With HSE06 (relaxed in HSE06), we obtain for one added water molecule (whole or as two hydroxyls) in amorphous In-Zn oxide (In:Zn = 5:1) (at a site beside a void where it rests at charge 0 as two hydroxyls, with O bonded to Zn at 2.00 Å, In at 2.27 Å, In at 2.28 Å, and O bonded to Zn at 2.10 Å, In at 2.20 Å, In at 2.22 Å) (remark: a learned potential made the glass; not checked against measurements, and a related check on crystals missed; one site in one model; includes a lasting rearrangement of the glass) a relative energy of the two-OH form (intact molecule taken as zero) of -0.70 eV.